- monoclinic IrPtPd<sub>2</sub>Si<sub>4</sub> [Pm, monoclinic], neutral point defect V<sub>Ir</sub>, 32-atom cell, chemical potentials of the pure elements: r²SCAN energy of formation 2.6 eV
- HfSiO4 [I41md]: r2SCAN+rVV10 (remark: doubtful: the cell and its end members may not have kept one structure) E<sub>mix</sub> (ref. HfO<sub>2</sub> and SiO<sub>2</sub>, both P42/mnm) 180.8 meV atom⁻¹
- cubic MnPtAs [F-43m, cubic], (110) surface, thickness t = 8.4 Å: GGA-PBE DOS near E<sub>F</sub> (about ±0.2 eV) 0.380 states/eV per atom, spin polarization around the Fermi energy 58.82 %, largest atomic spin magnetic moment 3.905 μ_B
- rutile ZnF2 [P42/mnm], (001) surface, 6.3 Å film: LDA surface energy γ 1.1 J m-2